DFT results

PBEsol gives Ru2SiP [Pmc21] a density of 8.272 g/cm³, a mean distance to the nearest neighbour of 2.382 Å, a lattice constant a of 2.977 Å, a lattice constant b of 6.266 Å, a lattice constant c of 5.621 Å and a mean distance from Ru to its 6 nearest neighbours of 2.425 Å.
PBEsol gives CdHgZn2Se2Te2 [Pc] (2 + 2 superlattice) a density of 6.328 g/cm³, a mean distance to the nearest neighbour of 2.535 Å, a lattice constant a of 7.435 Å, a lattice constant b of 8.611 Å, a lattice constant c of 7.452 Å and a β of the conventional cell of 109.5 °.
PBEsol predicts that CoPdPtNi2 [Pc] (2 + 2 superlattice) has a density of 12.78 g/cm³, a mean distance to the nearest neighbour of 2.524 Å, a lattice constant a of 10.51 Å, a lattice constant b of 5.248 Å, a lattice constant c of 4.550 Å and a β of the conventional cell of 98.36 °.
r2SCAN gives WGaB [Cmcm] a density of 12.62 g/cm³, a mean distance to the nearest neighbour of 2.161 Å, a lattice constant a of 3.228 Å, a lattice constant b of 13.74 Å, a lattice constant c of 3.136 Å and a mean distance from Ga to its nearest neighbour of 2.320 Å.
r2SCAN gives HfSi2C3 [P63mc] a density of 6.186 g/cm³, a mean distance to the nearest neighbour of 1.932 Å, a lattice constant a of 3.217 Å, a lattice constant c of 16.21 Å and a mean distance from Hf to its 4 nearest neighbours of 2.112 Å.
PBEsol predicts that Ag2CuAuPd2Sn2 [Pm] (2 + 2 superlattice) has a density of 11.59 g/cm³, a mean distance to the nearest neighbour of 2.787 Å, a lattice constant a of 4.919 Å, a lattice constant b of 4.627 Å, a lattice constant c of 11.67 Å and a β of the conventional cell of 90.15 °.
r2SCAN gives InAl3As2P2 [Amm2] (3 + 3 superlattice) a density of 3.697 g/cm³, a mean distance to the nearest neighbour of 2.427 Å, a lattice constant a of 4.020 Å, a lattice constant b of 8.032 Å, a lattice constant c of 34.02 Å and a mean distance from As to its 4 nearest neighbours of 2.489 Å.
PBEsol gives CdSiN2 [P3m1] a density of 5.808 g/cm³, a mean distance to the nearest neighbour of 1.831 Å, a lattice constant a of 3.115 Å, a lattice constant c of 5.734 Å and a mean distance from Si to its nearest neighbour of 1.631 Å.
PBE predicts that Ca2SrMgSi2 [P21/c] (2 + 2 superlattice) has a density of 2.502 g/cm³, a mean distance to the nearest neighbour of 2.884 Å, a lattice constant a of 9.981 Å, a lattice constant b of 8.783 Å, a lattice constant c of 7.522 Å and a β of the conventional cell of 91.57 °.
PBE predicts that NiPd [P-6m2] (3 + 3 superlattice) has a density of 10.26 g/cm³, a mean distance to the nearest neighbour of 2.550 Å, a lattice constant a of 2.688 Å, a lattice constant c of 12.81 Å, a mean distance from Ni to its 12 nearest neighbours of 2.599 Å and a mean distance from Pd to its 12 nearest neighbours of 2.731 Å.
PBEsol predicts that HfZrO4 [Pca21] (2 + 2 superlattice) has a density of 8.349 g/cm³, a mean distance to the nearest neighbour of 2.061 Å, a lattice constant a of 5.231 Å, a lattice constant b of 10.05 Å, a lattice constant c of 5.048 Å and a mean distance from Hf to its 7 nearest neighbours of 2.135 Å.
PBE predicts that MgCdPbZnTe4 [Cm] (1 + 1 superlattice) has a density of 5.329 g/cm³, a mean distance to the nearest neighbour of 2.791 Å, a lattice constant a of 16.04 Å, a lattice constant b of 4.625 Å, a lattice constant c of 7.754 Å and a β of the conventional cell of 94.97 °.
PBEsol gives Li2CuHgSb2 [P3m1] (4 + 4 superlattice) a density of 7.075 g/cm³, a mean distance to the nearest neighbour of 2.731 Å, a lattice constant a of 4.431 Å, a lattice constant c of 28.80 Å, a mean distance from Hg to its 7 nearest neighbours of 2.821 Å and a mean distance from Cu to its 7 nearest neighbours of 2.690 Å.
LDA predicts that AgPtCuAl [P4/mmm] (2 + 2 superlattice) has a density of 11.79 g/cm³, a mean distance to the nearest neighbour of 2.635 Å, a lattice constant a of 3.895 Å, a lattice constant c of 14.61 Å, a mean distance from Pt to its 12 nearest neighbours of 2.660 Å and a mean distance from Ag to its 12 nearest neighbours of 2.737 Å.
PBEsol predicts that CaMgAsBr [Pmm2] has a density of 2.875 g/cm³, a mean distance to the nearest neighbour of 2.672 Å, a lattice constant a of 4.628 Å, a lattice constant b of 4.730 Å, a lattice constant c of 5.783 Å and a mean distance from Br to its 4 nearest neighbours of 2.857 Å.
r2SCAN predicts that CuAu-ordered Ga2PAs has a density of 4.747 g/cm³, a mean distance to the nearest neighbour of 2.393 Å, a lattice constant a of 3.931 Å, a lattice constant c of 5.553 Å and a mean distance from Ga to its 4 nearest neighbours of 2.407 Å.